Computed values

Mo4ReS9Te [Cm, monoclinic] (-2.4% equibiaxial strain in (001)) was studied in r2SCAN+D3(BJ), where its density of states within about 0.4 eV of the Fermi energy equals 0.406 states/eV per atom, its spin polarization near E<sub>F</sub> equals 17.96 % and its highest spin magnetic moment among all atomic sites equals 0.502 μB. Hf<sub>3</sub>VO<sub>8</sub> [R-3m] was studied in AM05, where its density of states within about 0.4 eV of the Fermi energy equals 0.197 states/eV per atom, its spin polarization near E<sub>F</sub> equals 99.96 % and its highest spin magnetic moment among all atomic sites equals 1.052 μB. Hf3Zr2MnGaSb2 [Amm2] (spins alternating (001) planes) was studied in MS1, where its density of states within about 0.4 eV of the Fermi energy equals 0.536 states/eV per atom and its highest spin magnetic moment among all atomic sites equals 4.006 μB. Within DFT (r2SCAN), Ti<sub>2</sub>NbSn [P4<sub>2</sub>/mmc] (cell parameters taken from Ti<sub>2</sub>VSn) is found to have a density of states within about 0.4 eV of the Fermi energy of 1.312 states/eV per atom. La<sub>8</sub>Pd<sub>2</sub>Se<sub>2</sub>S<sub>3</sub>O [C2/m] (at 4.5 gigapascals) was studied in MS-PBEl, where its density of states within about 0.4 eV of the Fermi energy equals 0.567 states/eV per atom. Within optB88-vdW, Ba<sub>3</sub>SrAu<sub>2</sub>O [P1] is found to have a density of states within about 0.4 eV of the Fermi energy of 0.679 states/eV per atom. Ta<sub>3</sub>WAl<sub>12</sub> [Immm] was studied in DFT (r2SCAN), where its density of states within about 0.4 eV of the Fermi energy equals 0.248 states/eV per atom. Ba<sub>3</sub>Nb<sub>2</sub>TiO<sub>9</sub> [P-3m1] was studied in SCAN, where its density of states within about 0.4 eV of the Fermi energy equals 0.240 states/eV per atom.